First-principles data

r2SCAN meta-GGA gives a Zn-on-Ag substitution in CaAg$_2$S$_2$ (No. 164) (sublattice concentration 1/18) a lattice constant a of 4.168 Å, a lattice constant c of 6.904 Å, a mean distance from the doped site to its 7 nearest neighbours of 2.709 Å and a change in volume per atom of 0.261 %. r2SCAN+D3(BJ) gives ZrPt$_2$S$_3$Se$_3$ (No. 156) a lattice constant a of 3.658 Å and a lattice constant c of 16.58 Å. r2SCAN meta-GGA gives a P dopant on a Te site (site 2 of 2) in SbSiTe₂Y₄ (P2/m) (8.33% P-doped) a lattice constant a of 7.468 Å, a lattice constant b of 4.296 Å, a lattice constant c of 7.509 Å, a mean distance from the doped site to its 6 nearest neighbours of 2.996 Å and a change in volume per atom of -0.871 %. r2SCAN meta-GGA gives MgHgSe$_2$ (No. 122) a lattice constant a of 6.043 Å and a lattice constant c of 12.19 Å. DFT (PBEsol) predicts that a Zn-on-Mn substitution in B2 NiMn (dopant: Zn, 12.5%) has a lattice constant a of 2.863 Å, a mean distance from the doped site to its 8 nearest neighbours of 2.497 Å and a change in volume per atom of -0.644 %. r2SCAN meta-GGA gives HfRu2In (P4/mmm) a lattice constant a of 4.492 Å and a lattice constant c of 3.267 Å. r2SCAN meta-GGA predicts that a Co-on-Ni substitution in Ti$_4$Pt$_3$NiGe$_4$ (No. 160) (sublattice concentration 1/4) has a lattice constant a of 4.147 Å, a lattice constant c of 40.79 Å, a mean distance from the doped site to its 8 nearest neighbours of 2.455 Å and a change in volume per atom of -0.052 %. DFT (PBEsol) predicts that NbV2Ga2 (P4/mbm) has a lattice constant a of 6.750 Å and a lattice constant c of 3.208 Å. r2SCAN meta-GGA gives a K-on-Na substitution in NaAgF$_4$ (No. 69) (sublattice concentration 1/4) a lattice constant a of 7.882 Å, a lattice constant b of 7.897 Å, a lattice constant c of 10.67 Å, a mean distance from the doped site to its 8 nearest neighbours of 2.597 Å and a change in volume per atom of 6.268 %. r2SCAN meta-GGA gives a Ge-on-Al substitution in CuAlSSe (No. 24) (sublattice concentration 1/8) a lattice constant a of 5.457 Å, a lattice constant b of 5.462 Å, a lattice constant c of 10.83 Å, a mean distance from the doped site to its 4 nearest neighbours of 2.485 Å and a change in volume per atom of 1.280 %. r2SCAN meta-GGA gives an Y-on-In substitution in L12 Pt$_3$In (No. 221) (dopant: Y, 12.5%) a lattice constant a of 4.030 Å, a mean distance from the doped site to its 12 nearest neighbours of 2.878 Å and a change in volume per atom of 0.818 %. r2SCAN meta-GGA predicts that a Cu-on-Mg substitution in Mg$_2$GaPN$_4$ (No. 31) (dopant: Cu, 12.5%) has a lattice constant a of 6.097 Å, a lattice constant b of 5.633 Å, a lattice constant c of 5.088 Å, a mean distance from the doped site to its 4 nearest neighbours of 2.044 Å and a change in volume per atom of -0.520 %.